First-principles data

crystal	system	functional	remark	bond-averaged O–Al ICOHP for added O with 3-fold Al coordination in an fcc hollow [eV]	avg. O-Al ICOBI bond order (fcc hollow, added O bonded to 3 Al)
O/Al(111) with 10.9 O atoms nm⁻² adsorbed on the originally clean surface	surface area of 0.83 nm² per cell	r2SCAN+rVV10	from a provisional projection	-5.41	0.50